Simulation summary

compound, symmetry, system, theory, remark, maximum zone-center phonon frequency (no LO-TO splitting) [cm⁻¹]
monoclinic sulfuric acid (H2SO4), C2/c, under 1.5 GPa, PET-OMAD-S+D3(BJ) (machine-learned potential), without LO-TO splitting, 2680
tetragonal CuKO, I4/mmm, (001) in-plane biaxial strain of -3%, r2SCAN meta-GGA, without LO-TO splitting, 637
Cu7Si, Fm-3m, +1% uniaxial strain along [110], HSE06 hybrid DFT, without LO-TO splitting, 269
hexagonal NaPRb2, P6_3/mmc, -, HSE06 hybrid DFT, without LO-TO splitting, 176
tetragonal Nb3Pd2, I4/mmm, -, PET-OMat-S (machine-learned potential), without LO-TO splitting, 221
Sc2N, P63mc, +3.6% biaxial strain in the (11-20) plane, r2SCAN meta-GGA, without LO-TO splitting, 451
orthorhombic Br4KPdRb, Pmmm, under 1.5 GPa, vdW-DF2, without LO-TO splitting, 220
cubic AgNNi3, Pm-3m, (001) in-plane biaxial strain of +3%, PET-OMat-S (machine-learned potential), without LO-TO splitting, 603
tetragonal RuTi2Zr, P4mm, -, PET-OMAD-S (machine-learned potential), without LO-TO splitting, 265
rock-salt magnesium selenide, -, strained +5.4% in shear between [110] and [001], HSE06 hybrid DFT, without LO-TO splitting, 182
trigonal CN2O2Y2, P-3m1, (0001) in-plane biaxial strain of +1.5%, DFT (PBEsol), without LO-TO splitting, 2123
trigonal As2Li2PbSr, P-3m1, -, SevenNet-l3i5 (machine-learned potential), without LO-TO splitting, 310
orthorhombic BeCd4SeTe4, Imm2, -, PET-OMat-S (machine-learned potential), without LO-TO splitting, 409
trigonal HfS3TeZr, P3m1, (0001) in-plane biaxial strain of +1%, r2SCAN+rVV10, without LO-TO splitting, 316
rhombohedral I6LuNa3, R3, -, PET-MAD-S 1.6+D3(BJ) (machine-learned potential), without LO-TO splitting, 158
trigonal O6Sn2Zr, P-31m, -, vdW-DF3-opt1, without LO-TO splitting, 696